DFT results

Formula & Symmetry & System & Method & Remark & E_surf [J/m²] \\
\hline
AlRh2Ta(110) slab & P4/mmm & 4.1 Å thick layer & HSE06 hybrid DFT & doubtful: it includes the strain energy of another functional's geometry & 2.52 \\
Ba7Sr4Ca & P-3m1 & (10-10) surface, 5.8 Å film & r²SCAN+D3(BJ)-ATM & doubtful: it includes the strain energy of another functional's geometry & 0.45 \\
LaMg4Ca3(110) slab & P4/mmm & 8.3 Å thick layer & DFT (PBEsol) & - & 0.70 \\
ordered In0.8Al0.2P0.4As0.6(010) slab & Cm & 6.3 Å thick layer & r²SCAN+D4+SOC & doubtful: it includes the strain energy of another functional's geometry & 0.81 \\
Rh5Ir3(110) slab & P4/mmm & 7.6 Å thick layer & optB88-vdW & doubtful: it includes the strain energy of another functional's geometry & 2.92 \\
In2Ti6N(111) slab & Fm-3m & 19.1 Å thick layer & PET-OMat-S (machine-learned potential) & - & 1.50 \\
Ag2GeS2Te(100) slab & Imm2 & 4.1 Å thick layer & HISS & doubtful: it includes the strain energy of another functional's geometry & 0.22 \\
GdFeO3-type RhBiO3(001) slab & - & 8.0 Å thick layer & MACE-MPA-0 (machine-learned potential) & - & 0.79 \\
La4BBrCl4 & C2/m & (100) surface, 8.6 Å film & sX-LDA & doubtful: it includes the strain energy of another functional's geometry & 0.15 \\
AlW2NbN4(11-20) slab & P3m1 & 7.5 Å thick layer & r2SCAN meta-GGA & - & 1.41 \\
AgNiPt2(11-20) slab & R-3m & 8.2 Å thick layer & r²SCAN+rVV10 & doubtful: it includes the strain energy of another functional's geometry & 2.24 \\
TaGaO4(100) slab & C2/m & 6.0 Å thick layer & MACE-MPA-0 (machine-learned potential) & - & 1.48 \\
HfGeO4 & I41/amd & (110) surface, 11.8 Å film & DFT (PBEsol) & - & 1.22 \\
Al3CuNi3(11-20) slab & R3m & 6.7 Å thick layer & PET-OMat-S (machine-learned potential) & - & 1.39 \\
Pd2Co(001) slab & Immm & 16.2 Å thick layer & PET-OMat-S (machine-learned potential) & - & 1.67 \\
SnPb2S3(100) slab & Immm & 8.3 Å thick layer & PET-OMAD-S (machine-learned potential) & - & 0.31 \\
WVO4 & Pmn21 & (010) surface, 9.4 Å film & DFT (PBEsol) & - & 1.15 \\
Ru5Cr(010) slab & Cm & 8.0 Å thick layer & PET-OMat-S (machine-learned potential) & - & 3.01 \\
Fe2Pd8Au & C2/m & (110) surface, 11.2 Å film & r2SCAN meta-GGA & - & 1.77 \\
Sn4Au2Pd(010) slab & C2/m & 6.3 Å thick layer & HSE06 hybrid DFT & doubtful: it includes the strain energy of another functional's geometry & 0.76 \\
Fe5B2(100) slab & Cmmm & 7.2 Å thick layer & SOGGA & doubtful: it includes the strain energy of another functional's geometry & 3.38 \\
AuPd8(100) slab & I4/mmm & 16.5 Å thick layer & DFT (PBEsol) & - & 1.94 \\
NiCo4(001) slab & Immm & 12.2 Å thick layer & PET-OMat-S (machine-learned potential) & - & 2.55 \\
Ti3Ge(001) slab & Cmcm & 9.1 Å thick layer & MACE-MPA-0 (machine-learned potential) & - & 1.70 \\
B2 AuSc(110) slab & - & 19.0 Å thick layer & HSE06 hybrid DFT & doubtful: it includes the strain energy of another functional's geometry & 1.20 \\
C54 TiGe2 & Fddd & (110) surface, 6.5 Å film & HSE12 & doubtful: it includes the strain energy of another functional's geometry & 1.35 \\
CdBeSe2(100) slab & Pmn21 & 9.7 Å thick layer & r2SCAN meta-GGA & - & 0.33 \\
Bi2Se2Te(100) slab & Immm & 10.6 Å thick layer & r²SCAN+rVV10 & - & 0.55 \\
Y5N(11-20) slab & R-3m & 6.9 Å thick layer & HSE06 hybrid DFT & doubtful: it includes the strain energy of another functional's geometry & 1.16 \\
WNb2HfN4(11-20) slab & P-6m2 & 4.5 Å thick layer & r²SCAN+SOC & doubtful: it includes the strain energy of another functional's geometry & 2.23 \\
Zn6TiZr5(010) slab & Cmmm & 20.7 Å thick layer & HSE12 & doubtful: it includes the strain energy of another functional's geometry & 1.93 \\
BaLa2Pt & R-3m & (11-20) surface, 8.4 Å film & PET-MAD-S 1.6 (machine-learned potential) & - & 0.74 \\